Computed values

Formula; Functional; Remark; Reaction energy to form it from the gases CH₄, NH₃ and H₂ [eV]
CH₃C(CH₃)N surface species on NiSi(010) with Ni and Si in the outermost layer (axis lengths b < a < c); r2SCAN+rVV10//rev-vdW-DF2; the same calculation in rev-vdW-DF2 missed its lab check; 1.79